First-principles data

wurtzite AlN, gold substitutional on aluminum, charge state -2 | r2SCAN | distance of the gold atom from its nominal lattice position: 0.22 Å
zincite (ZnO), gold substitutional on zinc, net charge -1, off-centre Au in the optimised geometry | r2SCAN | distance of the gold atom from its nominal lattice position: 0.73 Å
diamond-cubic Ge (Fd-3m, #227), substitutional gold atom, charge state -1 | r2SCAN (remark: rough, as its electronic state depends on the k-points) | distance of the gold atom from its nominal lattice position: 0.04 Å
rutile SnO2 (P42/mnm), Au on Sn's site, charge +1 | r2SCAN | distance of the gold atom from its nominal lattice position: 0.00 Å
ZnInGaO4 (R3m, #160), gold substitutional on zinc, ordered model, q = +1 | r2SCAN | distance of the gold atom from its nominal lattice position: 0.42 Å
β-Ga2O3 (C2/m, #12), gold substitutional on gallium, charge state +2, on the octahedral gallium site | r2SCAN | distance of the gold atom from its nominal lattice position: 0.07 Å